a-InGaZnO (In:Ga:Zn = 1:3:6), Zn atom (bonded to 4 O; 3.98 Å from the defect) at an O vacancy (charge +2; the missing O was bonded to 1 Ga and 2 Zn; nearest metals Zn at 1.9 Å, Ga at 2.4 Å, Zn at 2.5 Å, Ga at 2.8 Å and Zn at 3.6 Å) by LAK on r2SCAN geometries (remark: such values missed their lab check; a learned potential made the glass; the sign means little, as η is near 1) -> ⁶⁷Zn NQCC (C_Q) 21.6 MHz
a-In-Zn-O (cation ratio In:Zn = 1:5), O atom (bonded to 4 Zn; 3.00 Å from the defect) (the higher in coupling of 2 such) at interstitial H (charge -1; as a hydroxyl; nearest metals Zn at 2.3 Å, Zn at 2.3 Å, In at 2.5 Å, Zn at 2.6 Å and Zn at 2.6 Å) by LAK on r2SCAN geometries (remark: such values missed their lab check; a learned potential made the glass; it may ionize in a larger cell; metals trap two of the electrons, and in HSE06 such forms are almost never as stable as charge +1; includes a lasting rearrangement of the glass) -> oxygen-17 quadrupolar coupling C_Q 2.53 MHz
rutile TiO2 with 4 Ti replaced by Sc and 4 by Sb in a supercell of 8 formula units, lowest arrangement found, stress-free, space group Cmmm, the ideal rutile cell's axes a ≤ b, single domain at 0 K and fixed strain by PBEsol (remark: the same calculation in r2SCAN+rVV10 missed its lab check; undoped rutile TiO2 comes out much too soft) -> effective k value along c over ±1 MV/cm 15.7, polarization change ΔP along c under an applied field of 1 MV/cm 1.30 μC/cm², energy-storage density W at E = 1 MV/cm (E ∥ c) 0.65 J/cm³
gas-phase reaction Sc(dmap)3 + H2O → Sc(OH)(dmap)2 + Hdmap, dmap: 1-dimethylamino-2-propoxo by PBE0-D3(BJ) (remark: not checked against measurements; the saddle lies below the separated products; the reactants first form a complex; the barrier from the reactants' complex may be much higher) -> Δ‡H (one step, 298 K, from separated reactants) -19.8 kJ/mol, activation entropy ΔS‡ at 298 K and 1 bar, elementary step, referenced to the isolated reactants -173 J/(mol K)
aqueous cleavage of the Sc-N bond of Sc(OH)2(H2O)-NHSc(OH)2(H2O) (a cluster model of ScN) by H2O2 (keeping its O-O bond), alternative path (not the lowest found) with the incoming ligand adding to the metal first, 3 extra explicit waters, 1 M etchant by ωB97M-V/C-PCM//B3LYP-D4 (remark: this method missed its lab check; the metal has fewer neighbors than in many solids, so may react far more easily than its film; the metal may hold too few waters; ωB97M-V's barriers on metals are below measured ones; forms with a further bridge, which can be much lower, were left out) -> free energy of activation ΔG_act (25 °C, max. rise from reactants or any prior minimum) 73.3 kJ/mol
the aqueous half-reaction [Ru(OH)(H2O)5]²⁺ + e⁻ ⇌ [Ru(OH)(H2O)5]⁺ by r2SCAN-D4/SMD//B3LYP-D4 with 12 explicit outer waters (remark: the method's mean absolute error on like measurements is 0.30 V) -> standard redox potential (vs. SHE) -0.68 V
clean Si(001)-2×1, with one P atom just under the site, reaction Si2H6(g) → Si2H5* + H* (dissociative adsorption) at the two atoms of one dimer (bare Si and bare Si), 2.36 nm² cell by HSE06-D3(BJ)//r2SCAN+rVV10 (remark: not checked against measurements; its electronic state is in doubt) -> adsorption energy prior to reaction, negative for binding -0.83 eV, energy of the product relative to the separated reactants -2.65 eV
β-Si3N4, substitutional vanadium on the Si site, μ_tot(q = 0) = 1 μB, μ_tot(q = -1) = 2 μB by HSE06 -> acceptor ionization energy (0/1-) 2.70 eV, E_c − ε(0/1-) 3.07 eV
amorphous InGaZnO4 of low density (4.75 g/cm³), nearest metal to an H on metal at an O vacancy holding one H (charge -1; with two electrons trapped on metals) by r2SCAN (remark: such values missed their lab check; a learned potential made the glass; most sites may ionize in a larger cell; some sites include a lasting rearrangement of the glass; most sites are probably less stable than at charge +1) -> gallium-71 quadrupolar coupling magnitude C_Q averaged across 16 sites where the atom is gallium 16.9 MHz, absolute ⁷¹Ga C_Q (lowest of 16 sites where that metal is Ga) 7.6 MHz, ⁷¹Ga QCC magnitude (C_Q), max. of 16 sites where the metal is Ga 30.3 MHz, standard deviation (1σ) of the magnitude of the ⁷¹Ga quadrupolar coupling constant C_Q over 16 sites where that atom is Ga 7.3 MHz
gaseous (CH2SiH3)2, name: 1,4-disilabutane by binary-encounter-Bethe (BEB) theory on Hartree-Fock orbitals with an ωB97M-V threshold (remark: not checked against measurements) -> Maxwell-averaged electron ionisation rate coefficient ⟨σv⟩ at T_e = 2 eV 2.5e-16 m³/s, Maxwell-averaged electron ionisation rate coefficient ⟨σv⟩ at T_e = 3 eV 2.4e-15 m³/s, Maxwell-averaged electron ionisation rate coefficient ⟨σv⟩ at T_e = 5 eV 1.7e-14 m³/s, Maxwell-averaged electron ionisation rate coefficient ⟨σv⟩ at T_e = 10 eV 9.6e-14 m³/s
phosphosilicate glass (PSG) with P:Si = 1:8 (Si32P4O74 model), reaction P=O + H2O → P(OH)-OH of one molecule with one P=O bond, at one representative 1.45 Å bond, attacked P with P–O bond lengths of 1.45, 1.55, 1.55 and 1.59 Å, double-bonded O bound to 1 P by transition-state theory on r2SCAN+rVV10 (remark: not checked against measurements; the glass is a bond-switching model; no tunnelling or back reaction) -> log10 of the pre-exponential factor in s⁻¹ at 900 °C, including the zero-point contribution 12.1
InP [P6_3mc, no. 186], four-layer ABC-stacked (cubic) inclusion on (0001), two-interface total by LDA on r2SCAN geometries -> electron potential-energy step across the fault, towards the cation face -0.029 eV
decomposition of surface-bound Al(CH3)F2 to surface-bound AlF2 and CH3 on aluminum-terminated Al3Ti(110) by RPBE//rev-vdW-DF2 (remark: this method puts whole depositions too far uphill) -> reaction energy with each species adsorbed separately 0.49 eV
t-phase ZrO2 (space group P42/nmc) with 12.5 cation% Lu and 12.5 cation% Nb, stress-free, Zr24Lu4Nb4O64 SQS supercell, one configuration by r2SCAN+rVV10 -> mass per unit volume 6.588 g/cm^3, effective polar vibrational mode frequency 243 1/cm
bare TiSi2 (001) substrate (C54 phase), surface Ti atom (bonded to 8 Si, and to F of the adsorbate; 0.1 Å above the adsorbate-free surface's top heavy atom; one of 4 alike) beside reacted MoF6 (split into F4Mo (on Si and Ti) and 2 × F (on Ti)), at a coverage of 0.64/nm² by r2SCAN ΔSCF on r2SCAN+rVV10 geometries (remark: its lab check passed, but had no case like this; the thin slab distorts; the surface is metastable, as it has a lower form; other products may be lower) -> titanium 2p3/2 core-electron binding energy shift (ΔCEBE) from the same level in the substrate 0.94 eV, ΔBE_initial(Ti 2p3/2) vs. substrate peak 1.25 eV, final-state (screening) contribution to the Ti 2p3/2 binding energy shift from the substrate line -0.31 eV
SiHN(C(CH3)(NCH(CH3)2))(CH(CH3)2) adsorbed on a CoSi2(111) slab terminated by Si atoms by rev-vdW-DF2 -> adsorbate Si–H bond length 1.50 Å